{"formula": "single Pt adatom at an A step (with a square microfacet) of Cu(111)", "xc": "r2SCAN+rVV10", "remark": "this method missed its lab check on metal adatoms; one such structure, met by chance", "E_ad from the free atom, after surface incorporation or rearrangement [eV]": -6.398}